SnGe (Cm), -1% biaxial strain in the (001) plane / GGA-PBE / mean atomic volume 23.8 Å³ per atom
As<sub>2</sub>S<sub>2</sub>Te (I4<sub>1</sub>md), on the lattice of Sb2S2Te / LDA / calculated E<sub>gap</sub> 1.18 eV